Calculated properties

Sc2InH2 [I4/mmm] by PBEsol -> electron-phonon resistivity at 300 K 20.6 μΩ-cm
ArHfCl3 [P63/mmc] by r²SCAN+rVV10 -> heat of formation -1.64 eV atom⁻¹
chalcopyrite LiInTe2 by HSE06 -> theoretical E_gap 2.26 eV [measured: band gap = 1.5 eV (tetragonal, direct)]
orthorhombic La3NpO8 [Cmc2_1, no. 36] by r2SCAN -> theoretical minimum direct energy gap 1.22 eV
tetragonal Li2HgCl4 [I-42m, no. 121] by PBEsol, for one domain at 0 K -> absolute c-axis piezoelectric strain coefficient d33 0.0 pC/N
orthorhombic ZrPCl [Pmmn, no. 59] by r2SCAN -> volume per atom 24.9 Å³ per atom
orthorhombic Ag5VS4Cl2 [Amm2, no. 38] by r²SCAN+rVV10 -> highest hole effective mass in any crystal direction 2.42 m_e, energy separation to the next band at the valence band maximum 0.27 eV, minimum interband spacing to the next-higher band over near-edge electron states 0.19 eV, smallest separation ΔE_min to the next band for near-edge hole states 0.09 eV, larger of the average electron and hole effective masses 0.71 m_e, contrast in directionality between electrons and holes 3.1
rhombohedral NaTaWB6 [R-3m, no. 166] by r2SCAN -> volume per atom 9.0 Å³ per atom
monoclinic Sr2HfZrO6 [P2_1/c, no. 14] by HSE06 -> heat of formation -3.44 eV atom⁻¹
KCu3Sb5 [P6/mmm] by r2SCAN -> calculated density 6.03 g/cc, signed distance to the hull of all other phases (positive above) 151 meV/atom, cohesive energy per atom 2.79 eV atom⁻¹, density of states at the Fermi level 0.59 per eV per atom
orthorhombic YB3O6 [Ibam, no. 72] by r²SCAN+rVV10 (remark: without LO-TO splitting) -> highest phonon wavenumber at q = 0 (without LO–TO splitting) 1430 1/cm
Lu2PtSi [Fm-3m] by r2SCAN -> volume per atom 20.1 Å³ per atom
cubic BaHg [Pm-3m, no. 221] by PBE -> heat of formation -0.55 eV atom⁻¹
rhombohedral BaBiPo8 [R-3m, no. 166] by r²SCAN+rVV10 -> net magnetization 0.00 μ_B/atom
rhombohedral Na3SbSeS3 [R3m, no. 160] by PBEsol -> volume per atom 23.3 Å³ per atom
K2AuOH [P21/m] by the static χ⁽²⁾, static, by perturbation theory -> largest zero-frequency second-harmonic coefficient d for co-polarized fields 0.00 pm/V, static powder d_eff 0.00 pm/V